Within SevenNet-0 (machine-learned potential), NbVPt14 [Imm2] is found to have an E_form of -0.28 eV atom⁻¹.
Ni9GeSb2 [No. 123] was studied in PET-OMat-S (machine-learned potential), where its E_form equals -0.18 eV atom⁻¹.